Simulation summary

According to r²SCAN+rVV10, bis(cyclopentadienyl)cobalt adsorbed on a full inhibitor layer of (dimethylamino)trimethylsilane (bound by SiMe3(NMe2) → SiC5H14N* + ½ H2; 1.9 per nm²) on clean Ru(0001) (1.57 nm² cell) has a shortest distance from the molecule's C to an inhibitor's C of 3.09 Å, a height of the precursor's Co above the undisturbed layer's top heavy atom of 1.8 Å and a net Bader charge of the adsorbed molecule of 0.05 e.